MgCd₂Ir₂Ag (I4mm, #107) was studied in rev-vdW-DF2 (remark: doubtful: it includes the strain energy of another functional's geometry), where its energy of mixing from Mg3Ir2Ag and Cd3Ir2Ag in the P4/mmm structure equals -2.163 meV/atom.
Within GGA-PBEsol, RbIn₄I₅ (I4/m, #87) (+0.75% (001) biaxial strain) (remark: without LO-TO splitting) is found to have a highest zone-center phonon of 113 cm-1.
Within GGA-PBEsol, Rb2NaBaF6 (Fm-3m) (remark: without LO-TO splitting) is found to have a highest zone-center phonon of 373 cm-1.
Within HSE, K₂SBr₆ (Fm3̄m, #225) is found to have a formation energy of -0.84 eV/atom.
Cd2HgS2Te (Imm2) (+3% biaxial strain in the (010) plane) was studied in Stillinger-Weber (force field) (remark: without LO-TO splitting), where its highest zone-center phonon equals 350 cm-1.
Within HSE, Mo₂WAl (Fm3̄m, #225) (in the unit cell of Ti₂WAl) is found to have a computed band gap of 0.00 eV.
CuAg3Ge2S4Te2 (P1) was studied in r2SCAN+D3(BJ), where its electron effective mass equals 0.11 m_e.
KScZr2O6 (Imm2) was studied in DD-r2SCANH, where its computed smallest direct gap equals 6.337 eV.
MgYZn₂Al (I4̄m2, #119) was studied in GGA-PBEsol, where its bulk modulus equals 73 GPa.
Within GGA-PBEsol, MgHF (I2₁2₁2₁, #24) is found to have a highest zone-centre vibration of the computed cell of 1796 cm⁻¹.
Within GGA-PBEsol, Zr₄PtGe (I422, #97) (remark: without LO-TO splitting) is found to have a highest zone-center phonon of 242 cm-1.
Within SevenNet-l3i5 (machine-learned potential), AlGaB₂Sb₃As (Pm, #6) is found to have a bulk modulus of 60 GPa.